Calculated properties

formula  symmetry  case  functional  work function [eV]
Cu2MnAl Heusler alloy  Fm-3m  (111) surface, ending in half a plane of Cu over Al  r2SCAN  4.13
AuPd2Ca5 (001)  I4/mcm, #140  top layer 2 Ca, then CaPd2  r2SCAN  2.93
CoCrP (100)  Pnma, #62  top layer half a layer of Cr, then Co  r2SCAN  4.05
IrFe7 (100)  P4/mmm, #123  top layer 4 Fe, then Fe3Ir  r2SCAN  4.79
VAuGa  P4/nmm  (101) surface, ending in Ga over V  r2SCAN  4.05
Bi2SnLa4 (110)  I-42d, #122  top layer half a layer of Sn, then La  r2SCAN+rVV10  3.37
Fe3N (001)  C222_1, #20  top layer half a layer of N, then 3 Fe  r2SCAN  5.06
SnMnSb (111)  Fmmm, #69  top layer Sn, then Mn  r2SCAN  4.16
Pd3Ga7  Im-3m  (100) surface, ending in PdGa2 (out of PdGa4) over Pd4Ga4  r2SCAN  4.26
B20 AlPt (111)  -  top layer Pt, then Al  r2SCAN  4.55
CaSi3 (101)  I4/mmm, #139  top layer half a layer of Si, then Ca  r2SCAN  3.91
Mg2La (10-11)  P6_3/mmc, #194  top layer 2 Mg, then Mg  r2SCAN  3.50
Ni9Mg2Y (10-11)  R-3m, #166  top layer Y, then Ni  r2SCAN  3.10
AlHfSc2C (101)  P4/mmm, #123  top layer ScHf, then ScAlC  r2SCAN  3.17
Ga-1212 (GaCu2YSr2O7)  -  (310) surface, top layer Cu, then SrO2  r2SCAN  4.63
Gd2Tl  P63/mmc  (10-10) surface, ending in GdTl over GdTl  r2SCAN  3.40
Ga6AuCa (101)  P4/mmm, #123  top layer Ga, then Ga and Ga  r2SCAN  4.42
Sc4AsTe3 (010)  Cmmm, #65  top layer Sc2AsTe, then Sc  r2SCAN  3.37
RuMgO4 (001)  Pnc2, #30  top layer 2 O, then Mg  r2SCAN  5.17
RuSi (011)  Immm, #71  top layer Si, then Ru  r2SCAN  5.07
Sn2Mn (100)  I4/mcm, #140  top layer Sn, then Mn  r2SCAN  4.33
MnTb3B7 (010)  Cmcm, #63  top layer 2 B, then 2 Tb  r2SCAN  3.54
ZnGeAsP (10-11)  R3m, #160  top layer half a layer of Ge, then As  r2SCAN  4.46
InAgBaGe2 (101)  I-4m2, #119  top layer Ag, then Ge  r2SCAN  4.53